Calculated properties

La3Ti2Ge4N11 in P42bc by r2SCAN -> formation energy -1.01 eV per atom
GeP in Pnnm, orthorhombic, temperature: 300 by Boltzmann equation in PET-MAD, on a structure that the potential relaxed and DFT didn't -> mean lattice thermal conductivity κ$_L$ at 300 K (BTE, machine learning potential) 10.99 W/(m·K), κ$_{ph}$ at 300 K along the most thermally conductive direction, from the BTE using a machine learning potential (MLP) 18.17 W/(m·K), phonon thermal conductivity κ$_{ph}$ in the direction where it is lowest, from the Boltzmann equation with an ML potential at 300 K 6.61 W/(m·K), lattice thermal conductivity anisotropy ratio κ$_{max}$/κ$_{min}$ at 300 K (BTE, machine-learned potential) 2.75, isotropic average of κ$_l$ at 300 K in the absence of isotopic disorder (MLFF-based Boltzmann transport calculation) 11.58 W/(m·K), MLIP-predicted mean relative line width of the phonon modes at 300 K from the Peierls-Boltzmann equation 1.54 %
Li$_2$Sn$_2$Te$_3$ in R$\bar{3}$m, rhombohedral by HSE06+D3 -> optical dielectric constant 15.79, lowest optical phonon frequency at Γ 48 cm^-1, highest zone-centre vibrational frequency including the LO shift 356 cm^-1
Cu5Si3 in P63/mcm, (11-20) surface by r2SCAN (remark: perhaps lowered by a distortion) -> surface formation energy 0.46 J/m²
K$_2$SnSbCl in P3m1, trigonal, temperature: 300, bands: hse06, carriers: electrons, doping: 19 by strained cells' stresses (r2SCAN+rVV10) -> longitudinal (P-wave) modulus fed into AMSET 44 GPa
Te$_2$Se in C2, monoclinic by r2SCAN -> atomic volume 33.3 Å³ per atom
Sn3WO6 in P21/m, (001) surface by r2SCAN -> surface formation energy 0.13 J/m²
CdIn$_2$GeN$_4$ in Cmc2$_1$, orthorhombic by r2SCAN -> atomic volume 14.3 Å³ per atom
NaAlSn$_5$ in P2$_1$, monoclinic by perturbation theory (r2SCAN) -> electronic dielectric constant supplied to AMSET 17.5
La$_3$As$_2$Se in Immm, orthorhombic by r2SCAN+rVV10 -> net magnetic moment μ 0.00 μB/atom
Mo$_3$NiB$_3$ in Cmcm, orthorhombic, spin-orbit: if heavy by r2SCAN -> ρ(300 K) for 8 nm × 8 nm wire (r2SCAN, SOC-corrected where applicable) 33.9 uOhm cm
Mn$_6$AlSi in P4/mmm, tetragonal by r2SCAN -> net magnetic moment μ 0.38 μB/atom